DFT results

formula; space group; method; crystal density [g/cm3]; mean nearest-neighbour distance [Å]; cell length a [Å]; Te-site bond length averaged over the 3 nearest neighbours [Å]
SnTe2O6; Pa-3; GGA-PBE; 4.864; 1.907; 8.625; 1.887